- BaGdSi4 in Immm, +2% biaxial strain in the (010) plane: DFT-PBEsol cell volume per atom 22.3 A^3/atom
- tetragonal Sr2HfZrO6 in P4/m, no. 83: DFT-PBEsol heat of formation -3.45 eV per atom
- orthorhombic HfZrN in Pmn2_1, no. 31: DFT-PBE (remark: doubtful: it includes the strain energy of another functional's geometry) heat of formation -1.24 eV per atom
- Co3PdMn2 in P3m1: MACE-MPA-0 (machine-learned potential) lowest ω_opt(Γ) (< 0 if imaginary) 58.38 cm⁻¹